Simulation summary

formula	symmetry	case	theory	remark	result
ordered Ge₀.₇₅Si₀.₂₅O₂	Cmmm	+2% (001) biaxial strain	GGA-PBEsol	-	longest distance from Ge to its first shell of neighbours 1.971 Å; strain normal to the (001) plane -1.102 %
SnGeSi₄O₁₂	C2	-2.4% (001) biaxial strain	GGA-PBEsol	-	longest distance from Ge to its first shell of neighbours 1.742 Å; strain normal to the (001) plane 0.918 %
ordered Ge₀.₃₇₅Si₀.₆₂₅	Pmm2	-	GGA-PBEsol	-	longest distance from Ge to its first shell of neighbours 2.411 Å
ordered Si₀.₅Ge₀.₅	Pmma	under uniaxial strain of -2.4% in the [001] direction	GGA-PBEsol	-	longest distance from Ge to its first shell of neighbours 2.434 Å; mean transverse strain 0.707 %
Ta₂Si₂CGe₃	Cmm2	-	LDA	doubtful: the cell's symmetry or starting geometry may have kept it from a lower structure	longest distance from Ge to its first shell of neighbours 3.016 Å
ordered Ge₁.₅Si₁.₅N₄	Pm	+0.75% (001) biaxial strain	GGA-PBEsol	-	longest distance from Ge to its first shell of neighbours 1.868 Å; strain normal to the (001) plane -0.582 %
ZrGe2SiO8	C2	-3% biaxial strain in the (001) plane	GGA-PBEsol	-	longest distance from Ge to its first shell of neighbours 1.757 Å; strain normal to the (001) plane -0.141 %
VGeSi	F222	+2.4% (010) biaxial strain	GGA-PBE	-	longest distance from Ge to its first shell of neighbours 2.777 Å; strain normal to the (010) plane -1.427 %
GeSc₂SeTe₃	Imm2	-	LDA	-	longest distance from Ge to its first shell of neighbours 3.079 Å
TiGeSi	Fdd2	-	LDA	-	longest distance from Ge to its first shell of neighbours 2.787 Å
CoNi₃GeSi₃	Pm	+1% (001) biaxial strain	GGA-PBEsol	-	longest distance from Ge to its first shell of neighbours 2.685 Å; strain normal to the (001) plane -0.984 %
ordered Ge₀.₈Si₀.₂	Imma	-2% (010) biaxial strain	GGA-PBEsol	-	longest distance from Ge to its first shell of neighbours 2.438 Å; strain normal to the (010) plane 1.023 %
ordered IrGe₀.₅Si₀.₅	Pmn2₁	under uniaxial strain of -2% in the [100] direction	GGA-PBEsol	-	longest distance from Ge to its first shell of neighbours 2.790 Å; mean transverse strain 0.702 %
ordered Sn₀.₂₅Ge₀.₇₅S₀.₂₅Se₀.₇₅	Pm	1 GPa	rev-vdW-DF2	-	longest distance from Ge to its first shell of neighbours 2.643 Å; change in volume -3.062 %
ordered W₀.₅Mo₀.₅GeSi	Amm2	+1% (001) biaxial strain	r²SCAN	-	longest distance from Ge to its first shell of neighbours 2.713 Å; strain normal to the (001) plane -0.368 %
Sn₃Ge₄Te₇	C2/m	-1.5% (010) biaxial strain	r²SCAN	-	longest distance from Ge to its first shell of neighbours 3.025 Å; strain normal to the (010) plane 0.768 %
SnSiGeO6	P1	-1.5% biaxial strain in the (001) plane	r²SCAN	-	longest distance from Ge to its first shell of neighbours 1.752 Å; strain normal to the (001) plane 0.721 %
ordered Si₁.₅Ge₀.₅C	Imm2	-3% (001) biaxial strain	GGA-PBEsol	-	longest distance from Ge to its first shell of neighbours 2.370 Å; strain normal to the (001) plane 2.256 %
ordered Ge₀.₂₅Si₀.₇₅	P2/m	+2.4% (001) biaxial strain	GGA-PBEsol	-	longest distance from Ge to its first shell of neighbours 2.461 Å; strain normal to the (001) plane -1.156 %
Ti₃GeO₈	Pm	under uniaxial strain of +1% in the [010] direction	GGA-PBEsol	-	longest distance from Ge to its first shell of neighbours 1.927 Å; mean transverse strain 0.260 %
ordered MoTiSi₁.₅Ge₀.₅	Pm	-1% (001) biaxial strain	GGA-PBEsol	-	longest distance from Ge to its first shell of neighbours 2.989 Å; strain normal to the (001) plane 0.916 %
TiGeSi₂N₄O₂	P1	under uniaxial strain of +2% in the [010] direction	GGA-PBE	-	longest distance from Ge to its first shell of neighbours 1.863 Å; mean transverse strain -0.584 %
ordered Ge₁.₅Si₁.₅C	Pmm2	+1.2% (001) biaxial strain	GGA-PBEsol	-	longest distance from Ge to its first shell of neighbours 2.404 Å; strain normal to the (001) plane -1.051 %
RuPdNi₂Ge₄	Pm	+1% (001) biaxial strain	r²SCAN	-	longest distance from Ge to its first shell of neighbours 2.900 Å; strain normal to the (001) plane -1.013 %